According to HISS, Si substituting for N in Sr2H3NO6 (space group P-62m) (16.7% Si) has a theoretical maximum bandgap in the neighbourhood of the Fermi energy of 5.094 eV, a theoretical ε(lowest unoccupied) − ε(highest occupied) of 0.812 eV, a total spin moment per cell of 1 μ_B and a highest spin magnetic moment among all atomic sites of 0.281 μ_B.

At the r²SCAN level, the v_Au^0 defect (site 1 of 5) in Au12Ag3Zn (space group No. 123) (32-atom supercell, referenced to the pure elements) shows an energy of formation of 0.7 eV.

At the HSE level, hafnium silicate (space group No. 141) shows a theoretical maximum bandgap in the neighbourhood of the Fermi energy of 7.154 eV and a theoretical ε(lowest unoccupied) − ε(highest occupied) of 7.154 eV. In the lab, HfSiO4 (amorphous) shows a band gap of 6.0 eV.

According to HSE06+D3(BJ), TaSn2S3Se3 (space group No. 156) has a C33 of 50.81 GPa, a C44 of 16.74 GPa and a Poisson's ratio (Voigt–Reuss–Hill average) of 0.235.

According to GGA-PBEsol, YPtAg (space group No. 63) has a Debye temperature from elastic constants of 231.6 K.

At the HSE12s level, ytterbium(II) bromide (space group No. 60) shows a theoretical energy gap of 4.0 eV.

At the GGA-PBEsol level, the Cu_Co defect (next to 4 Al, 4 Co and 4 Ta) in Ta2Co3Al3 (space group No. 115) (substituted fraction x = 1/12) (remark: doubtful) shows a ΔE_sub of 0.2 eV.

According to HSE, the (1 1 1) face of vacancy-ordered double perovskite potassium hexachlorotitanate (space group No. 225) (11.2 Å thick layer) has a surface energy per unit area of 0.1 J/m².